{"formula": "clean silicon (100) surface with p(2×2) dimer buckling", "case": "band of the rock of CH3 bonded to Si (mixed with the antisymmetric Si-C stretch of CH3 bonded to Si; the 2nd highest in wavenumber of 3 such; 2 modes per cell) at the reacting site after the step SiMe3(NMe2) → SiMe3* + NMe2*, cell covering 1.2 square nanometres", "xc": "r²SCAN+rVV10", "remark": "not checked against measurements; this method's intensities are noisy on Si and Ge, and weak ones by twofold or more; the product may have lower forms", "infrared band strength per cell for out-of-plane polarisation [km/mol]": 2.7}